DFT results

Formula	Space group	Case	Theory	Remark	Defect formation energy [eV]
CsRbLa2O4 (cesium rubidium lanthanum oxide)	P-6m2	neutral rubidium on the cesium site, 32-atom simulation cell, with respect to the elemental phases	r²SCAN+D4	-	0.0
AgCr4AlS8 (silver chromium aluminum sulfide)	F-43m	neutral chromium vacancy, 28-atom simulation cell, with respect to the elemental phases	r²SCAN+rVV10	not the ground state	4.8
LaNi8P2	C2/m	neutral Ni vacancy (next to 9 Ni and 2 P), 33-atom cell, from the pure elements	rMS-RPBEl	doubtful: it includes the strain energy of another functional's geometry	1.3
intermetallic Y3RuAl3Sn2	P31m	neutral ruthenium on the aluminum site, 27-atom simulation cell, with respect to the elemental phases	HSE	doubtful: it includes the strain energy of another functional's geometry	1.4
Cd6S2Se3Te	Pm	neutral sulfur on the selenium site (site 3 of 3), 24-atom simulation cell, with respect to the elemental phases	SevenNet-0 (machine-learned potential)	-	0.0
SrAu4Sb	F-43m	neutral Sb-on-Au antisite, 24-atom cell, from the pure elements	r²SCAN	-	0.5
Al4AsIn2Sb5	P1	neutral arsenic on the antimony site (site 1 of 5), 24-atom simulation cell, with respect to the elemental phases	TM	doubtful: it includes the strain energy of another functional's geometry	-0.3
AsP3	R3	neutral As vacancy, 36-atom cell, P-rich	LDA	doubtful: it includes the strain energy of another functional's geometry	2.6
Mg2AlBiO6 (magnesium aluminum bismuth oxide)	R3	neutral bismuth vacancy, 40-atom simulation cell, with respect to the elemental phases	r²SCAN	-	9.3
HfTi3C2Si2	Pm	neutral Si vacancy (10-fold site), 32-atom cell, from the pure elements	GGA-PBEsol	-	1.4
intermetallic Pt5Sn	Cmmm	neutral platinum vacancy (site 1 of 3), Sn-rich limit, 36-atom supercell	r²SCAN+SOC	doubtful: it includes the strain energy of another functional's geometry	-0.2
intermetallic WMo3	Pm-3n	neutral tungsten on the molybdenum site, W-rich limit, 32-atom supercell	GGA-PBEsol	-	0.1
Ta4VN5 (tantalum vanadium nitride)	P-6m2	neutral tantalum vacancy (site 2 of 2), 40-atom simulation cell, with respect to the elemental phases	r²SCAN	-	3.8
MgHf4N5 (magnesium hafnium nitride)	I4/m	neutral interstitial hydrogen atom, 30-atom simulation cell, with respect to the elemental phases	AM05	doubtful: it includes the strain energy of another functional's geometry	1.5
Na2CdMnCl6 (sodium cadmium manganese chloride)	R3	neutral sodium vacancy (site 1 of 2), 30-atom simulation cell, with respect to the elemental phases	r²SCAN	-	4.3
Zr6MnS2 (zirconium manganese sulfide)	P31m	neutral interstitial argon atom, 27-atom simulation cell, with respect to the elemental phases	HSE	doubtful: it includes the strain energy of another functional's geometry	7.9